Simulation summary

Crystal & System & Method & Remark & Adlayer energy of formation normalized per adsorbate, 3.6 adsorbates per nm², reference gases CH4, NH3 and H2 [eV] \\
\hline
Me-amd adlayer on the Al-terminated (10-11) surface of Ni2Al3 & 1.93 nm² cell, Me-amd: N,N'-dimethylacetamidinate & r2SCAN+rVV10//rev-vdW-DF2 & not checked against measurements & 2.86 \\